Simulation summary

According to r²SCAN+rVV10, a Li2ZrPtSb2(0 0 1) slab (space group P-4m2) has a surface energy of 0.40 J/m2. According to r²SCAN, a CaNi2Si2(1 0 0) slab (space group I4/mmm) (NM calculation) has a surface energy of 1.37 J/m2.